Relaxed structures from a DFT study of an O vacancy near the interface of SiO2 on GaN(1-100)

They can include metastable forms and reference structures, such as a clean host or a free molecule. Learned potentials proposed many of the starting structures, and made any amorphous part.

A periodic cell (Ga160H8N160O139Si70), relaxed in HSE06:
537
Lattice="12.7344 10.3688 0 -12.7344 10.3688 0 -0.7418 0.9081 25.2844" pbc="T T T"
N -1.838 4.708 0.411
N -1.843 15.071 0.425
Ga -1.83 2.733 0.594
N 4.568 4.837 0.626
Ga 1.39 8.047 0.603
N -11.276 10.041 0.61
N 1.458 10.037 0.608
Ga -1.832 13.098 0.603
N 4.575 15.203 0.636
Ga 1.389 18.418 0.603
Ga 1.403 2.798 0.7
N -5.018 4.611 0.695
N 1.394 4.75 0.678
Ga -1.804 7.94 0.662
Ga -5 8.02 0.703
Ga 7.736 8.018 0.701
N -1.886 9.893 0.651
N 10.847 9.893 0.658
Ga 1.403 13.164 0.696
N -5.025 14.978 0.702
N 1.395 15.116 0.677
Ga -1.805 18.305 0.659
Ga -8.184 8.052 0.805
Ga 4.547 8.055 0.805
N -8.116 10.009 0.834
N 4.616 10.01 0.834
Ga -8.145 13.249 0.809
Ga 4.591 13.245 0.81
N -5.041 9.99 0.911
N 7.693 9.989 0.91
Ga -5.006 13.066 0.948
Ga 7.728 13.068 0.945
Ga -0.218 0.241 1.505
Ga -3.395 5.365 1.541
Ga -0.254 5.427 1.474
Ga -0.218 10.608 1.504
Ga -3.4 15.731 1.548
Ga -0.253 15.794 1.475
N -0.227 2.191 1.579
Ga 2.967 5.481 1.598
N -3.394 7.314 1.631
N -0.185 7.38 1.593
N -0.226 12.558 1.581
Ga 2.968 15.849 1.598
N -3.394 17.68 1.631
N -0.185 17.747 1.59
Ga -6.562 5.424 1.654
Ga 6.165 5.425 1.65
N -6.577 7.367 1.692
N 2.915 7.422 1.675
N 6.155 7.369 1.688
Ga -3.391 10.582 1.728
Ga 2.982 10.65 1.698
Ga 9.342 10.583 1.728
Ga -9.75 10.65 1.698
N -3.334 12.526 1.73
N 9.402 12.528 1.724
N -9.754 12.602 1.693
N 2.98 12.601 1.692
N 2.917 17.791 1.672
Ga -6.592 10.636 1.843
Ga 6.142 10.636 1.841
N -6.625 12.575 1.839
N 6.111 12.575 1.839
Ga -0.225 2.825 3.42
N -3.384 4.777 3.417
N -0.23 4.788 3.352
N 2.971 4.811 3.438
Ga -0.202 8.007 3.429
N -0.208 9.972 3.381
Ga -0.225 13.192 3.421
N -3.386 15.143 3.42
N -0.229 15.155 3.353
N 2.973 15.179 3.438
Ga -0.201 18.376 3.426
N -0.206 20.341 3.38
Ga -3.362 2.824 3.521
Ga 2.968 2.854 3.51
Ga -9.792 8.024 3.503
Ga -6.575 7.997 3.53
Ga -3.383 7.97 3.471
Ga 2.939 8.024 3.505
Ga 6.157 7.998 3.525
Ga 9.351 7.97 3.468
N -3.382 9.929 3.53
N 9.351 9.93 3.528
N -9.767 9.981 3.505
N 2.964 9.982 3.505
Ga -3.363 13.19 3.525
Ga 2.967 13.223 3.509
N -6.583 15.171 3.494
N 6.156 15.171 3.496
N -6.585 9.948 3.616
N 6.147 9.949 3.614
Ga -6.585 13.221 3.612
Ga 6.149 13.221 3.611
Ga -1.788 5.42 4.349
Ga 1.352 5.428 4.343
Ga -1.789 15.787 4.348
Ga 1.353 15.797 4.342
N -1.774 2.181 4.412
N 1.356 2.206 4.383
Ga -4.962 5.421 4.393
Ga 4.547 5.442 4.403
N -8.194 7.387 4.428
N -4.969 7.366 4.428
N -1.777 7.37 4.395
N 1.355 7.38 4.418
N 4.538 7.387 4.426
N 7.763 7.365 4.42
Ga -11.381 10.618 4.375
Ga -1.772 10.59 4.387
Ga 1.351 10.617 4.377
Ga 10.963 10.592 4.383
N -1.773 12.548 4.415
N 1.356 12.574 4.384
N 7.776 12.557 4.449
Ga -4.966 15.789 4.391
Ga 4.55 15.811 4.403
N -1.776 17.737 4.389
N 1.357 17.749 4.414
Ga -8.193 10.614 4.464
Ga -4.963 10.594 4.46
Ga 4.538 10.615 4.462
Ga 7.77 10.596 4.455
N -8.197 12.57 4.463
N -4.959 12.555 4.451
N 4.537 12.571 4.462
Ga -1.791 2.829 6.238
Ga 1.364 2.835 6.221
N -4.966 4.786 6.236
N -1.794 4.786 6.203
N 1.365 4.791 6.195
N 4.56 4.794 6.241
Ga -1.776 8.006 6.241
N -11.364 9.973 6.216
N -1.781 9.961 6.229
N 1.368 9.972 6.218
N 10.954 9.961 6.224
Ga -1.791 13.195 6.241
Ga 1.363 13.202 6.222
N -4.969 15.151 6.232
N -1.794 15.152 6.2
N 1.367 15.159 6.194
N 4.563 15.164 6.242
Ga -1.776 18.375 6.233
Ga -8.184 8.015 6.271
Ga -4.969 8.007 6.268
Ga 1.37 8.016 6.256
Ga 4.546 8.016 6.268
Ga 7.761 8.008 6.257
N -8.184 9.966 6.28
N -4.969 9.959 6.283
N 4.545 9.967 6.278
N 7.762 9.96 6.277
Ga -8.18 13.209 6.278
Ga -4.964 13.197 6.275
Ga 4.554 13.21 6.277
Ga 7.771 13.2 6.272
Ga 1.374 18.385 6.251
Ga 2.952 5.431 7.14
N -9.783 12.563 7.148
N 2.951 12.563 7.149
Ga -6.566 15.793 7.15
Ga -0.214 15.792 7.147
Ga 2.954 15.799 7.139
N -0.213 2.191 7.157
Ga -3.372 5.42 7.161
Ga -0.215 5.425 7.152
N -6.581 7.377 7.173
N -3.362 7.372 7.172
N -0.198 7.378 7.214
N 2.952 7.384 7.204
N 6.151 7.375 7.162
Ga -9.784 10.607 7.165
Ga -6.578 10.603 7.168
Ga -3.365 10.6 7.168
Ga -0.205 10.601 7.166
Ga 2.947 10.607 7.167
Ga 6.153 10.606 7.16
Ga 9.367 10.603 7.157
N -6.569 12.562 7.166
N -3.374 12.557 7.187
N -0.213 12.558 7.16
N 6.165 12.564 7.163
N 9.36 12.561 7.184
Ga -3.374 15.786 7.153
Ga 6.17 15.795 7.153
N -3.366 17.739 7.154
N -0.196 17.745 7.202
N 2.955 17.752 7.203
Ga -0.204 20.972 7.158
Ga -0.22 2.834 8.983
N -3.371 4.784 9.004
N -0.217 4.791 8.995
N 2.956 4.792 8.972
Ga -6.581 8.012 9.012
Ga -3.348 8.011 9.008
Ga 6.149 8.013 8.998
N -9.774 9.967 8.993
N -6.58 9.962 8.991
N -3.37 9.967 9.002
N -0.202 9.96 8.999
N 2.955 9.968 8.996
N 6.149 9.964 8.98
N 9.359 9.969 8.988
Ga -9.773 13.202 8.97
Ga -6.563 13.204 8.994
Ga -3.384 13.196 9.026
Ga -0.221 13.198 8.986
Ga 2.961 13.203 8.97
Ga 6.17 13.208 8.991
Ga 9.35 13.202 9.023
N -3.375 15.148 8.996
N -6.558 15.157 8.989
N -0.216 15.157 8.99
N 2.958 15.161 8.972
N 6.178 15.161 8.994
Ga -3.358 18.381 8.984
N -0.201 20.331 8.99
Ga -0.177 8.012 9.072
Ga 2.955 8.022 9.061
Ga -0.176 18.382 9.055
Ga 2.961 18.39 9.059
N -1.795 2.198 9.943
N 1.371 2.175 9.863
Ga -4.958 5.403 9.94
Ga 4.563 5.436 9.868
Ga 1.373 5.453 9.913
N -4.96 7.356 9.871
N 7.769 7.355 9.854
Ga -11.352 10.578 9.935
Ga -8.178 10.589 9.908
Ga -4.986 10.616 9.884
Ga -1.779 10.598 9.931
Ga 1.379 10.575 9.948
Ga 4.554 10.594 9.901
Ga 7.742 10.622 9.868
Ga 10.951 10.607 9.908
N -8.165 12.55 9.863
N 1.372 12.542 9.865
N -1.795 12.561 9.948
N 4.569 12.554 9.862
N 7.745 12.578 9.948
Ga -4.96 15.77 9.932
Ga -1.799 15.776 9.949
Ga 1.374 15.819 9.908
Ga 4.563 15.806 9.874
N -1.777 17.732 9.949
Ga -1.795 5.413 9.965
N -8.178 7.387 9.98
N -1.767 7.367 9.989
N 4.558 7.387 9.966
N -4.988 12.574 9.954
N 1.403 7.397 10.092
N 1.404 17.765 10.078
Ga 1.378 2.868 11.64
Ga 7.779 8.033 11.637
Ga 1.377 13.235 11.641
N 1.366 4.829 11.722
N 4.568 4.798 11.669
Ga -4.944 8.026 11.659
N -8.194 9.953 11.726
N -4.998 9.972 11.685
N 4.539 9.959 11.717
N 7.726 9.977 11.665
N 10.954 9.952 11.723
Ga -8.176 13.209 11.66
Ga 4.557 13.213 11.661
N 1.365 15.199 11.717
N 4.568 15.17 11.677
Ga -1.786 2.846 11.781
N -4.939 4.772 11.799
N -1.813 4.793 11.816
Ga -8.15 8.019 11.844
Ga -1.742 7.993 11.833
Ga 4.588 8.025 11.82
N -11.346 9.929 11.757
N -1.77 9.943 11.75
N 1.384 9.926 11.773
Ga -5.011 13.195 11.814
Ga -1.786 13.208 11.785
Ga 7.719 13.199 11.809
N -4.939 15.139 11.793
N -1.821 15.159 11.801
Ga -1.771 18.373 11.769
Ga 1.413 8.007 12.039
Ga 1.415 18.378 12.012
N -9.78 12.588 12.511
N 2.955 12.595 12.515
N -0.16 2.146 12.622
Ga 2.995 5.404 12.645
N -6.475 7.328 12.613
N 6.256 7.328 12.598
Ga -3.397 10.568 12.614
Ga 9.329 10.579 12.585
N -3.391 12.505 12.648
N -0.157 12.507 12.621
N 9.342 12.512 12.636
Ga -6.582 15.74 12.641
N -3.409 17.792 12.64
N -3.399 7.407 12.669
Ga -6.593 10.539 12.665
Ga -0.194 10.529 12.733
Ga 6.14 10.543 12.656
Ga -9.768 10.609 12.711
Ga 2.968 10.614 12.708
N -6.638 12.503 12.716
N 6.095 12.506 12.714
Ga -0.209 15.736 12.748
Ga 6.154 15.741 12.651
Ga 2.989 15.776 12.652
Ga -0.197 20.913 12.691
Ga -3.382 5.428 12.819
Ga -0.199 5.371 12.771
Ga -3.384 15.812 12.8
N -0.239 17.691 12.905
N -0.205 7.314 13.003
N 3.123 7.376 13.062
N 3.107 17.736 13.097
H -3.363 12.784 13.628
H 9.367 12.782 13.62
O 2.897 4.434 14.142
Si 6.377 7.96 14.242
O -6.624 9.532 14.187
O 6.097 9.528 14.173
O -3.534 9.747 14.207
O 9.155 9.771 14.179
H -9.848 10.278 14.193
H 2.896 10.288 14.191
Si 0.048 13.132 14.246
Si -9.834 13.218 14.153
Si 2.9 13.227 14.158
O -0.174 14.71 14.249
O -6.753 14.77 14.167
O 2.893 14.811 14.15
O 5.994 14.769 14.177
Si -3.517 18.548 14.245
Si 0.045 2.757 14.253
O -0.166 4.339 14.27
Si -6.355 7.961 14.257
Si -3.502 8.154 14.276
O -0.213 9.605 14.319
Si -6.978 13.2 14.317
Si 5.759 13.2 14.319
O -0.223 19.981 14.264
Si -0.585 18.446 14.51
O -3.265 5.013 14.595
O -3.242 15.442 14.58
Si -0.547 8.074 14.691
O 1.517 2.292 14.779
Si 3.64 7.51 14.821
O -8.458 12.708 14.809
O 1.516 12.668 14.783
O 4.277 12.716 14.811
O -7.524 7.081 14.942
O 5.205 7.078 14.928
O -4.903 7.592 14.896
O 7.83 7.596 14.879
Si 3.635 17.855 14.876
O -2.13 18.132 14.931
O -2.126 7.701 14.979
O -1.08 1.938 15.069
O -1.075 12.307 15.059
O -6.066 12.526 15.43
O 6.67 12.509 15.422
O 3.691 8.925 15.647
O 2.762 6.493 15.703
O -9.051 8.919 15.675
O 2.842 16.824 15.826
O 0.152 17.755 15.759
Si -3.372 15.11 16.145
Si -3.372 4.707 16.168
O -4.841 14.539 16.449
O 7.912 14.478 16.506
Si -1.355 2.307 16.614
O -2.316 3.573 16.627
Si -1.373 12.691 16.595
O -2.361 13.932 16.582
Si -5.464 13.115 16.802
Si 7.261 13.057 16.814
Si -0.07 7.713 17.085
O 8.23 11.831 17.137
O -4.486 11.905 17.149
O -3.164 5.886 17.248
O 0.06 2.688 17.279
Si 2.611 6.429 17.327
Si 3.857 9.139 17.26
Si -8.854 9.165 17.282
O 0.014 13.128 17.276
O -3.143 16.255 17.259
O 0.424 9.221 17.418
O -1.966 11.428 17.402
O 10.764 11.423 17.421
Si 0.085 17.947 17.378
Si 2.78 16.784 17.455
O 1.027 6.607 17.571
O 2.803 10.307 17.639
O 0.378 19.521 17.597
O -9.969 10.281 17.65
O -9.107 7.704 17.949
O 3.463 7.688 17.887
O 1.241 16.95 17.92
O -1.354 7.449 18.045
O 5.256 9.531 17.995
O -7.474 9.648 17.998
O 6.277 13.323 18.049
O -6.421 13.408 18.048
O 3.186 5.11 18.05
O 3.411 15.462 18.126
Si 9.345 11.448 18.196
Si -3.373 11.5 18.199
O -1.26 17.644 18.193
Si 1.42 9.984 18.422
Si -11.309 9.965 18.5
Si -2.651 6.635 18.575
Si -2.63 16.915 18.634
Si 0.413 2.472 18.839
O 9.028 10.023 18.801
O -3.726 10.094 18.821
Si 0.437 12.867 18.809
O 0.779 11.314 19.025
O -3.853 7.58 19.094
O -11.937 11.304 19.104
O 1.688 13.776 19.1
O 1.598 3.435 19.228
O -3.803 17.89 19.156
Si 3.041 4.07 19.294
O 9.363 12.605 19.329
O -3.289 12.666 19.317
O -8.6 13.266 19.276
Si 3.101 14.432 19.344
Si 5.765 12.944 19.523
Si -7.027 13.004 19.476
O 4.195 13.27 19.475
O 1.784 8.986 19.618
Si 5.599 9.839 19.577
Si -7.135 9.916 19.587
O -0.837 2.918 19.73
O 1.847 19.336 19.675
Si 8.536 8.914 19.846
Si -4.215 8.956 19.834
O 6.011 11.383 19.785
O -6.731 11.462 19.789
O -0.745 13.31 19.796
O -2.291 5.736 19.907
O -2.31 15.979 19.94
O 6.919 8.996 20.041
O -5.825 9.06 20.051
Si -2.191 2.422 20.422
Si -2.12 12.785 20.434
O 4.262 9.592 20.479
O -8.454 9.662 20.511
O 3.158 4.743 20.745
O -6.403 13.847 20.716
O 6.493 13.762 20.727
Si 2.866 8.804 20.79
O 3.025 15.16 20.773
O 3.294 7.275 20.906
Si -9.811 8.823 20.852
O -1.863 11.292 20.954
O 10.827 11.329 21.01
O 3.419 17.688 20.996
O -4.572 5.401 21.118
O 5.49 5.893 21.226
O -3.336 9.116 21.203
O 9.398 9.121 21.218
O -4.572 15.697 21.166
O 5.457 16.111 21.213
Si -2.968 5.169 21.28
Si -2.971 15.457 21.333
O -2.662 3.583 21.429
Si 3.887 5.936 21.506
O -2.629 13.881 21.496
Si 6.724 15.149 21.525
Si -6.06 15.193 21.537
Si 3.873 16.272 21.539
O -0.703 9.004 21.78
Si -2.047 9.925 21.789
O -0.694 19.4 21.768
Si -2.052 20.304 21.806
O -10.696 9.206 22.135
O 2.019 9.197 22.095
O -2.395 5.815 22.687
O -2.39 16.141 22.716
Si 0.559 9.314 22.783
Si 0.562 19.696 22.787
O 3.491 5.814 23.084
O -12.439 10.908 23.127
O 0.295 10.895 23.125
O 6.764 15.05 23.149
O 3.478 16.144 23.115
O -6.058 15.06 23.16
O -2.229 10.434 23.305
O 10.51 10.407 23.334
O -4.532 11.048 23.84
O 8.204 11.056 23.838
O -7.314 11.077 23.9
O 5.419 11.071 23.898
O -10.114 11.265 23.861
O 2.619 11.256 23.856
O -4.461 6.63 23.964
O -4.467 16.964 23.955
Si -2.855 6.483 24.099
O -7.106 6.792 24.115
O 5.627 6.825 24.146
O 0.557 8.452 24.144
Si -2.862 16.831 24.113
O 0.542 18.828 24.144
Si -5.821 5.851 24.245
Si -2.999 11.408 24.294
Si 9.738 11.404 24.301
Si -11.644 11.672 24.274
Si 1.089 11.663 24.271
Si -5.843 16.222 24.256
O -2.645 2.596 24.37
O 0.791 2.865 24.381
Si 4.035 6.624 24.362
O -2.286 7.935 24.383
O -2.653 12.969 24.377
O 0.789 13.225 24.379
Si 4.04 16.977 24.37
O -2.301 18.287 24.385
O -9.249 8.088 24.525
O 3.47 8.1 24.523
H -5.718 8.73 24.473
H 7.045 8.734 24.471
Si -8.711 11.672 24.512
Si 4.021 11.668 24.51
Si -5.883 11.544 24.555
Si 6.85 11.542 24.554
O -8.666 13.264 24.555
O 4.063 13.26 24.553
O -5.792 13.116 24.667
O 6.926 13.114 24.668
H 0.684 5.987 24.996
H 0.685 16.355 24.995
